Relaxed structures from a DFT study of an extra Ar atom in amorphous Ta4N5

They can include metastable forms, forms that only their symmetry keeps from distorting, and reference structures, such as a clean host or a free molecule. Many lattices were held, and may come from another functional. Learned potentials proposed many of the starting structures, and made any amorphous part.

A cell of the glass after its guest was taken out (65 N and 52 Ta atoms), relaxed in r2SCAN:
117
Lattice="11.1636 0.2478 0.2012 0.2435 11.2191 0.0495 0.196 0.0477 11.1104" pbc="T T T"
N 1.681 8.759 0.131
Ta 0.263 10.369 0.062
N 5.921 4.236 0.198
Ta 1.36 3.432 0.28
N 0.303 1.376 0.476
N 3.072 4.685 0.644
N 7.99 9.656 0.606
N 5.812 1.22 0.736
N 5.374 6.892 0.652
Ta 3.715 8.411 0.796
Ta 4.5 2.833 0.952
Ta 7.113 5.808 0.996
N 0.327 5.232 1.089
N 10.389 8.909 1.075
Ta 6.558 8.533 1.474
N 3.669 10.643 1.538
N 8.911 4.785 1.563
Ta 1.994 0.956 1.752
N 2.439 7.032 1.784
N 8.113 0.794 2.026
N 0.857 10.593 2.069
Ta 0.948 8.449 2.152
Ta 10.209 1.052 2.332
N 1.565 3.038 2.252
Ta 10.039 6.694 2.379
Ta 9.075 9.829 2.401
Ta 1.864 5.215 2.587
N 4.696 8.428 2.722
Ta 6.386 1.518 2.817
N 4.228 2.433 2.762
N 6.772 6.486 2.861
N 7.286 9.386 3.312
Ta 8.716 4.176 3.406
N 6.782 3.546 3.476
N 10.199 8.382 3.47
Ta 3.838 10.17 3.495
N 9.961 2.703 3.619
N 3.685 5.197 3.58
N 5.182 0.203 3.658
Ta 3.22 7.294 3.833
Ta 0.813 2.626 3.998
N 2.086 8.968 4.045
N 10.113 11.006 4.047
Ta 5.583 5.172 4.136
N 9.505 5.796 4.15
Ta 6.117 7.901 4.185
Ta 1.175 10.883 4.152
N 0.898 4.679 4.298
N 7.496 1.097 4.599
Ta 4.004 1.719 4.682
Ta 10.16 9.331 5.185
Ta 6.725 10.6 5.187
N 5.056 9.367 5.295
N 3.065 11.246 5.277
N 0.179 1.104 5.419
Ta 9.308 1.468 5.374
N 2.284 2.744 5.401
Ta 6.577 2.812 5.502
Ta 2.816 4.739 5.489
N 4.683 3.71 5.585
N 6.128 6.502 5.643
N 8.635 3.319 5.848
Ta 10.747 5.911 5.76
N 8.275 9.346 5.838
N 2.945 7.001 5.924
N 11.348 7.692 5.896
N 5.321 1.242 6.329
Ta 1.718 8.736 6.278
Ta 4.686 7.792 6.662
Ta 1.768 1.228 6.751
N 1.191 5.024 6.885
Ta 4.222 10.52 6.966
Ta 5.646 5.167 7.068
N 6.439 10.289 7.244
N 10.614 9.625 7.321
N 8.75 0.885 7.389
N 9.567 6.29 7.365
Ta 4.266 2.774 7.508
N 2.011 10.493 7.59
Ta 8.525 10.011 7.735
Ta 8.793 3.063 7.849
Ta 6.636 0.984 7.969
Ta 2.836 5.963 7.989
N 7.411 4.662 8.111
N 1.595 7.732 8.118
N 6.106 7.335 8.225
Ta 10.746 7.761 8.168
N 2.45 2.477 8.251
N 11.317 1.897 8.447
Ta 0.801 3.747 8.355
Ta 7.954 6.581 8.486
Ta 11.147 11.148 8.522
N 4.483 4.718 8.825
N 8.852 8.431 8.98
N 5.293 1.981 9.146
Ta 5.949 9.269 9.067
N 4.263 10.453 9.06
N 9.996 4.048 9.225
Ta 2.497 9.211 9.264
N 7.293 10.791 9.449
Ta 6.536 3.468 9.495
N 1.469 4.946 9.736
Ta 1.818 1.239 9.788
N 8.117 2.293 9.905
N 3.49 7.292 9.995
N 10.021 11.278 10.141
N 10.966 7.165 10.169
Ta 10.236 2.253 10.291
N 8.361 6.146 10.376
Ta 4.551 5.663 10.63
Ta 4.415 0.143 10.908
Ta 10.316 5.322 10.87
Ta 1.694 6.664 11.011
Ta 9.204 8.05 10.999
N 5.601 9.427 11.103
Ta 8.062 0.497 11.161
N 3.193 1.95 11.153

A cell of the glass after its guest was taken out (65 N and 52 Ta atoms), relaxed in r2SCAN:
117
Lattice="11.1636 0.2478 0.2012 0.2435 11.2191 0.0495 0.196 0.0477 11.1104" pbc="T T T"
N 1.542 8.744 0.127
Ta 1.376 3.418 0.208
N 5.854 4.234 0.23
Ta 11.296 10.58 0.251
N 0.33 1.34 0.384
N 7.835 9.685 0.544
N 5.256 6.864 0.649
N 3.097 4.615 0.713
Ta 3.57 8.38 0.731
N 5.85 1.345 0.845
Ta 4.452 2.855 0.955
N 0.311 5.147 1.014
Ta 7.082 5.698 1.042
N 10.274 8.864 1.08
N 3.665 10.726 1.412
N 8.883 4.776 1.619
Ta 6.411 8.363 1.568
Ta 1.953 0.948 1.703
N 2.309 6.988 1.679
N 0.831 10.572 2.036
N 8.061 0.756 2.109
Ta 0.88 8.397 2.136
N 1.519 3.015 2.209
Ta 10.184 1.033 2.325
Ta 10.026 6.677 2.33
Ta 8.957 9.834 2.309
Ta 1.927 5.202 2.497
N 4.535 8.424 2.612
N 4.167 2.438 2.776
N 6.687 6.479 2.849
Ta 6.335 1.509 2.883
N 7.168 9.277 3.294
Ta 3.816 10.19 3.329
N 6.693 3.495 3.373
Ta 8.6 4.126 3.507
N 9.931 8.331 3.481
N 9.876 2.639 3.637
N 5.096 0.167 3.688
N 3.618 5.614 3.723
Ta 0.735 2.594 3.958
N 10.07 10.983 3.974
N 2.135 8.898 4.062
Ta 1.173 10.832 4.109
N 0.922 4.717 4.223
Ta 7.851 7.482 4.158
Ta 5.749 5.143 4.288
N 9.324 5.869 4.3
Ta 3.613 7.619 4.29
Ta 3.953 1.706 4.673
N 7.31 0.925 4.757
Ta 6.583 10.246 5.049
N 4.9 9.072 5.213
Ta 10.187 9.365 5.199
Ta 9.177 1.344 5.322
N 3.051 11.229 5.255
N 2.245 2.73 5.352
Ta 2.756 4.757 5.473
N 0.267 7.509 5.537
N 11.272 1.289 5.624
Ta 6.466 2.776 5.566
N 4.643 3.864 5.607
N 6.451 6.615 5.581
N 8.231 9.024 5.658
N 8.584 3.299 5.792
Ta 10.925 5.971 5.794
Ta 8.043 5.297 6.089
N 3.306 6.843 6.236
Ta 1.787 8.643 6.397
N 4.967 1.389 6.48
Ta 1.702 1.16 6.636
N 1.19 5.095 6.888
Ta 4.996 7.884 6.917
Ta 4.155 10.462 7.035
N 6.357 10.246 7.241
N 9.428 6.446 7.255
N 10.603 9.611 7.278
Ta 8.47 10.038 7.373
N 8.628 0.836 7.454
N 1.879 10.412 7.472
Ta 4.285 3.295 7.604
Ta 6.377 1.067 7.928
Ta 8.706 2.905 7.87
N 7.44 4.66 7.98
N 2.624 2.327 8.106
Ta 2.796 5.957 8.134
N 1.456 7.686 8.151
Ta 10.557 7.797 8.236
N 0.339 1.564 8.306
Ta 0.959 3.644 8.338
Ta 10.962 11.162 8.493
Ta 7.783 6.615 8.569
N 6.112 7.658 8.6
N 4.559 4.915 8.745
N 10.11 4.024 9.029
N 8.701 8.61 8.969
N 5.272 2.233 9.179
N 3.821 10.842 9.166
Ta 2.342 9.27 9.29
Ta 6.635 3.602 9.491
Ta 1.959 1.065 9.667
N 1.654 4.911 9.678
N 6.85 11.241 9.747
Ta 6.792 9.235 9.751
N 3.349 7.272 9.978
N 8.227 2.504 10.118
N 10.818 7.043 10.141
N 9.921 11.316 10.155
Ta 10.283 2.27 10.264
N 8.288 5.989 10.385
Ta 4.522 5.679 10.659
Ta 4.629 0.178 10.781
Ta 10.171 5.168 10.874
Ta 1.543 6.661 10.935
Ta 9.078 7.956 11.012
N 3.207 1.9 11.092
Ta 7.985 0.623 11.223
N 5.483 9.406 11.189

A cell of the glass after its guest was taken out (65 N and 52 Ta atoms), relaxed in r2SCAN:
117
Lattice="11.1636 0.2478 0.2012 0.2435 11.2191 0.0495 0.196 0.0477 11.1104" pbc="T T T"
N 1.612 8.78 0.075
Ta 1.442 3.489 0.151
N 5.84 4.167 0.157
N 0.312 1.365 0.352
N 5.293 6.794 0.591
Ta 3.642 8.394 0.678
N 7.878 9.602 0.702
N 3.172 4.629 0.761
N 5.83 1.364 0.854
N 0.347 5.191 0.976
N 10.337 8.857 1.028
Ta 4.461 2.899 1.057
Ta 7.027 5.644 1.077
N 3.736 10.753 1.32
Ta 1.932 0.928 1.609
N 2.336 6.99 1.576
Ta 6.448 8.365 1.597
N 8.89 4.913 1.794
N 0.845 10.568 1.994
N 8.055 0.644 2.126
Ta 0.952 8.422 2.088
N 1.67 3.008 2.154
Ta 10.154 1.012 2.281
Ta 10.072 6.686 2.388
Ta 9.034 9.749 2.389
Ta 1.906 5.241 2.462
N 4.556 8.47 2.546
Ta 6.426 1.565 2.908
N 6.644 6.431 2.873
N 4.498 2.837 2.955
Ta 3.874 10.262 3.264
N 10.249 8.396 3.443
N 7.199 9.172 3.405
N 9.904 2.662 3.491
N 6.919 3.528 3.561
N 5.143 0.265 3.67
N 3.546 5.663 3.711
Ta 0.735 2.646 3.842
Ta 8.731 4.156 3.896
N 2.205 8.954 4.014
N 10.145 10.969 3.988
N 0.76 4.759 4.122
Ta 5.54 5.01 4.084
Ta 1.227 10.888 4.077
Ta 3.712 7.67 4.341
N 9.194 6.122 4.357
Ta 7.475 7.387 4.44
N 7.455 1.02 4.634
Ta 4.029 1.8 4.732
N 2.804 0.097 5.186
N 2.224 2.835 5.21
N 4.881 9.27 5.173
Ta 10.173 9.348 5.209
Ta 6.604 10.374 5.198
N 0.171 1.163 5.262
Ta 9.238 1.217 5.389
N 5.739 6.698 5.4
Ta 2.78 4.759 5.457
Ta 6.605 2.801 5.61
N 0.299 7.514 5.608
N 4.625 3.755 5.721
N 8.192 8.922 5.741
N 8.803 3.332 5.841
Ta 10.854 6.02 5.768
N 3.045 7.175 6.165
N 5.328 1.114 6.324
Ta 1.718 8.838 6.323
Ta 1.718 1.367 6.612
N 1.248 5.109 6.891
Ta 4.903 8.068 6.893
Ta 5.692 5.298 7.024
Ta 4.086 10.744 7.055
N 9.598 6.38 7.32
N 10.685 9.63 7.281
Ta 8.549 9.96 7.423
N 8.833 0.829 7.484
N 6.13 9.868 7.464
Ta 4.334 2.693 7.566
N 1.897 10.619 7.551
Ta 8.768 2.928 7.834
Ta 6.678 0.816 7.882
N 7.434 4.556 8.042
Ta 2.848 6.101 8.013
N 2.453 2.572 8.104
N 6.272 7.14 8.132
N 1.513 7.789 8.155
N 0.22 1.699 8.302
Ta 10.629 7.82 8.262
Ta 0.809 3.792 8.432
Ta 10.983 11.219 8.454
Ta 8.044 6.403 8.556
N 4.589 4.687 8.678
N 8.671 8.508 8.994
N 10.009 4.09 9.133
N 5.305 1.845 9.175
N 3.778 10.985 9.215
Ta 6.594 8.976 9.305
Ta 2.406 9.308 9.262
Ta 6.51 3.374 9.435
Ta 1.926 1.126 9.627
N 1.909 4.951 9.638
N 6.976 10.997 9.765
N 3.43 7.279 9.931
N 8.151 2.404 10.075
N 10.846 7.022 10.15
N 9.937 11.316 10.13
Ta 10.213 2.299 10.323
N 8.284 5.993 10.491
Ta 4.509 5.604 10.585
Ta 5.088 11.354 10.738
Ta 1.56 6.688 10.84
Ta 9.088 7.967 11.043
N 5.562 9.306 11.011
N 3.219 1.945 11.081
Ta 10.075 5.134 11.074
Ta 8.027 0.509 11.246
Ta 11.503 10.634 11.313

A cell of the glass with one added Ar atom (1 Ar, 65 N and 52 Ta atoms), relaxed in r2SCAN:
118
Lattice="11.1636 0.2478 0.2012 0.2435 11.2191 0.0495 0.196 0.0477 11.1104" pbc="T T T"
N 1.675 8.889 0.144
Ta 7.915 0.639 0.184
Ta 1.411 3.426 0.233
N 5.661 4.3 0.23
Ta 11.38 10.626 0.263
N 0.44 1.3 0.402
N 7.938 9.639 0.507
N 5.137 6.816 0.617
Ta 3.629 8.409 0.825
N 5.889 1.423 0.907
N 3.088 4.502 0.885
N 0.289 5.224 0.948
N 10.418 8.566 0.944
Ta 4.412 2.884 1.059
Ta 6.898 5.711 1.066
Ta 6.437 8.304 1.525
N 2.322 6.963 1.594
N 3.753 10.644 1.553
Ta 2.064 0.953 1.788
N 8.785 4.777 1.779
Ta 0.943 8.404 2.145
N 0.899 10.568 2.068
N 8.104 0.674 2.16
N 1.405 2.996 2.201
Ta 9.101 9.746 2.199
Ta 10.236 1.03 2.346
Ta 10.041 6.61 2.426
Ta 1.84 5.203 2.496
N 4.574 8.33 2.679
N 3.984 2.293 2.807
Ta 6.345 1.527 2.876
N 6.655 6.484 2.925
N 7.258 9.321 3.143
N 6.577 3.527 3.369
N 9.964 8.321 3.495
Ta 3.902 10.079 3.504
N 5.13 0.2 3.647
N 9.886 2.638 3.633
Ta 8.513 4.06 3.634
N 3.652 5.212 3.553
Ta 3.263 7.26 3.93
Ta 0.732 2.556 3.978
N 2.059 8.902 4.013
N 10.115 10.958 3.964
Ta 7.894 7.543 4.104
N 0.837 4.598 4.201
Ta 1.232 10.848 4.154
Ta 5.616 5.272 4.279
N 9.289 5.848 4.333
N 7.355 1.008 4.749
Ta 3.955 1.657 4.73
Ta 6.813 10.324 4.766
Ta 10.194 9.413 5.229
Ta 9.226 1.388 5.288
N 2.232 2.662 5.376
Ta 2.741 4.657 5.396
N 5.183 9.504 5.408
N 3.091 11.116 5.37
N 0.118 1.008 5.485
Ta 6.463 2.771 5.554
N 4.63 3.791 5.63
Ta 11 6.076 5.619
N 6.533 6.562 5.669
N 0.311 7.653 5.722
N 8.229 8.972 5.651
N 8.591 3.306 5.789
N 3.032 6.73 6.002
Ta 8.077 5.3 6.141
Ta 4.892 7.687 6.06
Ta 1.975 8.69 6.28
N 5.128 1.267 6.466
Ta 1.735 1.165 6.702
N 1.048 5.046 6.863
N 9.488 6.578 7.026
Ta 4.343 10.589 7.183
N 10.482 9.769 7.279
Ta 8.396 10.005 7.35
N 8.57 0.753 7.484
N 3.754 8.702 7.491
N 1.815 10.452 7.589
Ta 4.369 3.421 7.681
Ta 8.684 2.779 7.818
N 6.348 10.193 7.861
N 7.337 4.567 7.956
Ta 2.68 5.997 8.047
Ta 6.413 1.127 8.054
Ta 10.583 7.91 8.074
N 2.745 2.367 8.152
N 1.401 7.718 8.219
N 0.476 1.598 8.361
Ta 1.132 3.672 8.409
Ta 10.977 11.239 8.493
N 4.469 5.116 8.691
Ta 9.064 5.552 8.697
Ar 6.174 7.285 8.681
N 10.17 3.967 8.95
N 8.75 8.701 8.998
N 5.42 2.483 9.153
Ta 2.405 9.29 9.231
N 3.891 10.949 9.284
Ta 2.073 1.048 9.69
Ta 6.831 3.722 9.685
N 1.905 5.016 9.744
Ta 6.992 9.526 9.82
N 6.643 0.249 9.945
N 10.563 6.705 9.883
N 3.221 7.337 9.991
N 9.999 11.377 10.2
Ta 10.401 2.293 10.276
N 8.353 2.59 10.257
N 8.136 5.821 10.47
Ta 4.204 5.676 10.666
Ta 1.233 6.911 10.747
Ta 9.048 7.825 10.947
Ta 4.671 0.163 10.975
N 3.272 1.897 11.142
N 5.471 9.344 11.055
Ta 10.011 4.955 11.207

A cell of the glass after its guest was taken out (65 N and 52 Ta atoms), relaxed in r2SCAN:
117
Lattice="11.1636 0.2478 0.2012 0.2435 11.2191 0.0495 0.196 0.0477 11.1104" pbc="T T T"
Ta 7.911 0.616 0.163
Ta 1.423 3.44 0.233
N 5.662 4.309 0.236
N 1.664 8.893 0.158
Ta 11.364 10.621 0.257
N 0.431 1.298 0.39
N 7.923 9.619 0.482
N 5.135 6.825 0.624
Ta 3.611 8.411 0.841
N 5.894 1.432 0.891
N 3.094 4.525 0.871
N 0.295 5.223 0.945
N 10.404 8.571 0.922
Ta 4.411 2.899 1.063
Ta 6.897 5.707 1.084
Ta 6.43 8.3 1.538
N 2.313 6.974 1.626
N 3.739 10.644 1.555
Ta 2.051 0.95 1.778
N 8.792 4.775 1.783
N 8.096 0.66 2.14
N 0.89 10.568 2.065
N 1.412 2.994 2.195
Ta 0.928 8.407 2.158
Ta 9.091 9.739 2.186
Ta 10.227 1.024 2.342
Ta 10.043 6.619 2.417
Ta 1.844 5.205 2.505
N 4.571 8.329 2.693
N 4.003 2.301 2.812
Ta 6.344 1.531 2.866
N 6.652 6.485 2.939
N 7.255 9.326 3.142
N 6.582 3.532 3.376
N 9.974 8.334 3.493
Ta 3.898 10.08 3.508
N 5.136 0.194 3.633
N 9.887 2.634 3.632
Ta 8.518 4.064 3.643
N 3.664 5.209 3.557
Ta 0.738 2.544 3.971
Ta 3.276 7.259 3.962
N 2.062 8.896 4.02
N 10.11 10.958 3.959
Ta 7.902 7.554 4.1
N 0.842 4.571 4.203
Ta 1.225 10.841 4.155
Ta 5.619 5.263 4.293
N 9.291 5.857 4.329
N 7.363 1.018 4.731
Ta 3.97 1.645 4.73
Ta 6.811 10.335 4.771
Ta 10.202 9.421 5.241
Ta 9.235 1.385 5.279
N 3.087 11.108 5.346
N 2.251 2.644 5.357
Ta 2.742 4.647 5.391
N 5.185 9.502 5.423
N 0.125 1 5.495
Ta 6.469 2.766 5.562
N 4.636 3.793 5.65
Ta 11.023 6.101 5.572
N 8.236 8.968 5.643
N 6.548 6.564 5.688
N 0.321 7.675 5.743
N 8.61 3.309 5.801
N 3.072 6.705 6.029
Ta 8.07 5.305 6.146
Ta 4.928 7.689 6.117
Ta 2.018 8.682 6.277
N 5.137 1.222 6.448
Ta 1.76 1.183 6.711
N 1.067 5.062 6.846
N 9.536 6.509 7.003
Ta 4.306 10.59 7.184
N 10.411 9.74 7.327
Ta 8.342 9.978 7.344
N 8.52 0.728 7.473
N 3.772 8.668 7.543
N 1.827 10.432 7.558
Ta 4.409 3.499 7.71
Ta 8.672 2.741 7.816
N 7.338 4.544 7.949
N 6.306 10.124 7.904
Ta 2.72 6.082 8.047
Ta 6.383 1.118 8.062
N 2.766 2.428 8.148
Ta 10.592 7.882 8.053
N 1.393 7.733 8.224
N 0.504 1.61 8.346
Ta 1.146 3.713 8.393
Ta 10.986 11.245 8.471
N 4.552 5.247 8.658
Ta 9.037 5.57 8.708
N 10.162 3.979 8.916
N 8.631 8.578 8.968
N 5.43 2.512 9.159
Ta 2.4 9.305 9.239
N 3.88 10.949 9.291
Ta 2.084 1.076 9.688
Ta 6.86 3.742 9.706
N 1.926 5.042 9.718
Ta 6.915 9.491 9.804
N 6.624 0.219 9.938
N 10.552 6.704 9.887
N 3.206 7.355 10.014
Ta 10.412 2.294 10.248
N 8.359 2.573 10.238
N 9.998 11.365 10.173
N 8.118 5.795 10.481
Ta 4.232 5.703 10.649
Ta 1.216 6.916 10.767
Ta 9.023 7.81 10.943
Ta 4.651 0.182 10.988
N 3.274 1.912 11.149
N 5.449 9.333 11.072
Ta 10.01 4.947 11.205

A cell of the glass after its guest was taken out (65 N and 52 Ta atoms), relaxed in r2SCAN:
117
Lattice="11.1636 0.2478 0.2012 0.2435 11.2191 0.0495 0.196 0.0477 11.1104" pbc="T T T"
N 1.612 8.788 0.135
Ta 1.365 3.392 0.248
N 5.849 4.231 0.245
Ta 11.346 10.571 0.303
N 0.338 1.316 0.43
N 7.881 9.653 0.504
N 5.288 6.841 0.624
N 3.093 4.582 0.719
N 5.859 1.36 0.846
Ta 3.619 8.37 0.795
Ta 4.46 2.871 0.979
N 0.332 5.177 1.013
Ta 7.144 5.631 1.061
N 10.336 8.798 1.093
Ta 6.469 8.32 1.508
N 3.7 10.684 1.468
N 2.316 6.966 1.638
N 8.965 4.789 1.662
Ta 1.986 0.922 1.759
N 8.086 0.722 2.093
N 0.88 10.545 2.091
N 1.518 3.006 2.232
Ta 0.936 8.378 2.176
Ta 10.052 6.69 2.302
Ta 9.031 9.812 2.29
Ta 10.21 1.025 2.355
Ta 1.935 5.215 2.507
N 4.614 8.381 2.627
Ta 6.356 1.524 2.846
N 4.187 2.503 2.807
N 6.74 6.46 2.807
N 7.168 9.362 3.196
N 6.742 3.521 3.3
Ta 3.903 10.117 3.387
N 9.94 8.312 3.518
Ta 8.613 4.135 3.572
N 5.096 0.231 3.657
N 9.878 2.623 3.657
N 3.594 5.609 3.698
Ta 0.739 2.584 3.975
N 10.072 10.963 3.977
Ta 7.878 7.562 4.085
N 0.871 4.721 4.206
Ta 5.626 5.048 4.155
N 2.339 8.789 4.187
Ta 1.254 10.738 4.163
N 9.226 5.901 4.373
Ta 3.979 7.547 4.513
N 7.349 1.013 4.696
Ta 3.959 1.731 4.676
Ta 6.74 10.305 4.876
Ta 10.205 9.383 5.229
Ta 9.199 1.357 5.321
N 5.044 9.312 5.345
N 3.074 11.235 5.268
N 0.132 0.958 5.386
N 2.206 2.697 5.368
Ta 2.728 4.719 5.442
N 6.13 6.66 5.356
Ta 6.474 2.777 5.552
N 4.592 3.777 5.583
N 0.27 7.531 5.715
N 8.202 8.907 5.679
N 8.571 3.407 5.786
Ta 10.851 6.006 5.796
Ta 7.744 5.429 6.08
N 3.371 6.685 6.28
N 5.059 1.244 6.421
Ta 2.055 8.48 6.408
Ta 1.701 1.14 6.668
N 1.131 5.038 6.858
Ta 5.576 8.037 6.994
Ta 4.155 10.574 7.073
N 9.363 6.393 7.208
N 10.487 9.669 7.308
Ta 8.432 10.056 7.312
N 8.561 0.856 7.435
N 1.909 10.327 7.461
Ta 4.293 3.302 7.63
N 3.832 8.67 7.715
N 6.26 9.986 7.675
Ta 8.716 2.915 7.81
Ta 6.388 1.04 7.955
N 7.35 4.617 7.969
N 2.641 2.314 8.13
Ta 2.769 5.913 8.073
N 1.431 7.611 8.202
Ta 10.556 7.789 8.171
N 0.337 1.521 8.317
Ta 0.97 3.628 8.321
Ta 11.09 11.07 8.546
Ta 7.877 6.641 8.569
N 4.489 4.944 8.746
N 10.119 3.989 9.01
N 8.707 8.621 8.952
N 5.349 2.333 9.131
N 3.813 10.953 9.234
Ta 2.41 9.242 9.257
Ta 6.729 3.617 9.561
Ta 1.982 1.095 9.723
N 1.543 4.895 9.712
Ta 6.834 9.324 9.669
N 6.834 11.317 9.83
N 3.349 7.242 10.024
N 8.262 2.474 10.106
N 10.803 7.056 10.111
N 9.984 11.286 10.18
Ta 10.304 2.232 10.255
N 8.309 5.924 10.393
Ta 4.5 5.68 10.67
Ta 10.235 5.172 10.827
Ta 4.635 0.153 10.862
Ta 1.519 6.671 10.886
Ta 9.1 7.921 11.008
N 3.239 1.886 11.145
N 5.483 9.353 11.094
Ta 8.036 0.589 11.218

A cell of the glass after its guest was taken out (65 N and 52 Ta atoms), relaxed in r2SCAN:
117
Lattice="11.1636 0.2478 0.2012 0.2435 11.2191 0.0495 0.196 0.0477 11.1104" pbc="T T T"
Ta 1.469 3.498 0.132
N 1.566 8.857 0.088
N 5.284 9.423 0.137
N 5.816 4.203 0.23
N 0.287 1.38 0.279
Ta 9.877 5.087 0.426
N 5.262 6.865 0.59
N 7.836 9.684 0.609
Ta 3.571 8.446 0.725
N 5.867 1.314 0.794
N 3.244 4.526 0.887
N 10.317 8.927 0.938
Ta 4.442 2.828 0.961
N 0.471 5.187 1.054
Ta 6.908 5.676 1.117
N 2.321 6.962 1.442
N 3.636 10.776 1.35
Ta 1.891 0.953 1.641
Ta 6.384 8.389 1.597
N 8.777 4.941 2.045
Ta 0.866 8.386 2.03
N 0.778 10.583 1.978
N 8.041 0.767 2.067
N 1.526 3.007 2.172
Ta 10.133 1.024 2.272
Ta 9.008 9.806 2.268
Ta 2.087 5.263 2.444
N 4.447 8.44 2.596
N 4.203 2.474 2.785
Ta 6.333 1.538 2.861
Ta 10.383 6.267 2.947
N 6.563 6.572 2.931
N 7.191 9.289 3.283
Ta 3.776 10.23 3.273
N 6.63 3.564 3.437
N 9.959 8.198 3.416
N 9.828 2.625 3.525
N 5.073 0.224 3.625
Ta 8.522 4.075 3.849
N 3.64 5.73 3.774
Ta 0.666 2.702 3.861
N 10.035 10.92 3.942
N 0.729 4.869 4.049
N 2.063 8.983 4
Ta 1.133 10.883 4.051
Ta 7.875 7.478 4.154
Ta 5.683 5.212 4.295
Ta 3.535 7.721 4.383
N 7.279 0.946 4.732
Ta 3.914 1.77 4.651
N 9.226 5.869 4.672
Ta 6.534 10.283 4.945
N 2.735 0.094 5.091
Ta 9.183 1.412 5.143
N 4.794 9.21 5.11
Ta 10.203 9.32 5.137
N 2.167 2.82 5.268
N 0.341 7.506 5.385
Ta 2.741 4.755 5.464
N 11.234 1.345 5.556
Ta 6.435 2.79 5.591
N 4.612 3.888 5.599
N 6.436 6.673 5.65
N 8.255 9.034 5.643
N 8.607 3.366 5.853
Ta 10.993 6.03 5.899
Ta 7.884 5.409 6.272
N 3.404 7.016 6.344
N 4.911 1.391 6.42
Ta 1.741 8.575 6.486
Ta 1.675 1.222 6.6
N 1.29 5.193 6.939
Ta 5.252 8.042 6.9
Ta 4.029 10.558 6.906
N 6.227 10.141 7.061
N 10.547 9.587 7.194
N 9.497 6.535 7.317
N 8.562 0.609 7.365
N 1.822 10.425 7.39
Ta 8.367 9.857 7.457
Ta 4.324 3.341 7.592
Ta 8.557 2.591 7.749
Ta 6.241 0.956 7.907
N 2.681 2.322 8.06
N 7.515 4.607 8.109
Ta 2.884 6.023 8.148
N 0.451 1.565 8.336
Ta 10.875 11.249 8.345
Ta 1.121 3.631 8.385
N 10.203 3.788 8.418
N 1.383 7.7 8.352
Ta 10.451 7.913 8.434
N 5.962 7.766 8.608
N 4.692 4.912 8.761
Ta 9.192 5.363 8.95
N 3.814 10.869 9.104
N 5.217 2.077 9.202
N 8.73 8.69 9.176
Ta 2.323 9.386 9.265
Ta 6.474 3.586 9.458
Ta 1.98 1.076 9.64
N 6.88 11.073 9.647
N 2.054 4.922 9.74
Ta 6.811 9.043 9.811
N 3.354 7.346 9.943
N 8.182 2.545 10.012
Ta 10.245 2.434 10.147
N 10.664 6.618 10.073
N 9.919 11.443 10.07
Ta 4.421 5.669 10.647
Ta 4.698 0.176 10.699
N 8.257 5.956 10.67
Ta 1.399 6.829 10.684
N 3.207 1.889 11.082
Ta 9.07 7.906 11.062
Ta 7.989 0.57 11.182
Ta 11.444 10.702 11.27

A cell of the glass after its guest was taken out (65 N and 52 Ta atoms), relaxed in r2SCAN:
117
Lattice="11.1636 0.2478 0.2012 0.2435 11.2191 0.0495 0.196 0.0477 11.1104" pbc="T T T"
Ta 1.347 3.402 0.221
N 5.851 4.261 0.213
N 1.539 8.74 0.154
Ta 11.294 10.571 0.273
N 0.353 1.349 0.405
N 7.818 9.722 0.582
N 3.069 4.628 0.667
N 5.255 6.853 0.678
Ta 3.566 8.371 0.741
N 5.851 1.366 0.837
Ta 4.453 2.859 0.957
N 0.291 5.143 1.037
Ta 7.088 5.715 1.053
N 10.25 8.884 1.093
N 3.685 10.692 1.438
N 8.873 4.771 1.582
Ta 6.41 8.394 1.554
Ta 1.996 0.956 1.726
N 2.305 6.991 1.736
N 0.85 10.581 2.041
N 8.065 0.781 2.108
N 1.508 3.019 2.222
Ta 0.874 8.408 2.17
Ta 10.199 1.057 2.326
Ta 10.025 6.668 2.32
Ta 8.954 9.859 2.33
Ta 1.907 5.164 2.512
N 4.561 8.388 2.602
N 4.103 2.37 2.755
Ta 6.327 1.52 2.885
N 6.721 6.48 2.894
N 7.167 9.279 3.303
N 6.64 3.508 3.38
Ta 3.843 10.139 3.356
Ta 8.572 4.125 3.464
N 9.926 8.329 3.475
N 9.882 2.665 3.643
N 5.104 0.16 3.701
N 3.582 5.511 3.67
Ta 0.737 2.582 3.985
N 2.165 8.92 4.044
N 10.087 10.997 3.973
Ta 1.203 10.844 4.108
N 0.925 4.688 4.238
N 9.365 5.847 4.244
Ta 3.589 7.49 4.183
Ta 7.93 7.519 4.165
Ta 5.781 5.337 4.418
Ta 3.945 1.682 4.681
N 7.31 0.94 4.755
Ta 6.562 10.268 5.07
N 4.896 9.055 5.193
Ta 10.21 9.369 5.189
Ta 9.179 1.35 5.322
N 3.076 11.216 5.287
N 2.264 2.718 5.384
N 0.315 7.527 5.408
Ta 6.464 2.815 5.522
Ta 2.762 4.744 5.478
N 11.279 1.277 5.639
N 4.675 3.916 5.636
N 8.243 9.089 5.63
N 6.688 6.678 5.696
N 8.553 3.258 5.773
Ta 10.955 5.99 5.777
Ta 8.203 5.263 6.091
N 3.188 6.845 6.224
Ta 1.78 8.601 6.375
N 5.015 1.432 6.49
Ta 1.72 1.121 6.666
Ta 5.009 7.7 6.699
N 1.167 5.076 6.878
Ta 4.17 10.381 7.044
N 9.469 6.521 7.273
N 10.601 9.603 7.258
N 6.367 10.24 7.294
N 8.63 0.835 7.447
Ta 8.484 10.056 7.361
N 1.865 10.376 7.471
Ta 4.266 3.307 7.617
Ta 6.399 1.076 7.939
Ta 8.751 2.916 7.864
N 7.459 4.663 7.951
N 2.627 2.314 8.124
Ta 2.705 5.923 8.137
N 1.42 7.701 8.15
N 0.331 1.545 8.318
Ta 0.946 3.625 8.319
Ta 10.521 7.843 8.327
Ta 7.785 6.627 8.543
N 6.068 7.606 8.499
Ta 10.979 11.137 8.499
N 4.478 4.97 8.72
N 8.637 8.667 8.99
N 5.323 2.337 9.14
N 10.096 4 9.072
N 3.819 10.801 9.175
Ta 2.31 9.257 9.293
Ta 6.717 3.628 9.513
Ta 6.681 9.213 9.595
Ta 1.961 1.064 9.688
N 1.496 4.923 9.7
N 6.776 11.25 9.765
N 3.329 7.275 9.985
N 8.231 2.452 10.085
N 10.812 7.109 10.202
N 9.927 11.305 10.164
Ta 10.292 2.247 10.278
N 8.274 6.011 10.371
Ta 4.516 5.7 10.652
Ta 10.226 5.216 10.822
Ta 4.855 11.361 10.857
Ta 1.543 6.652 10.985
Ta 9.024 8 11.014
N 3.226 1.903 11.093
Ta 7.961 0.605 11.226
N 5.48 9.364 11.153
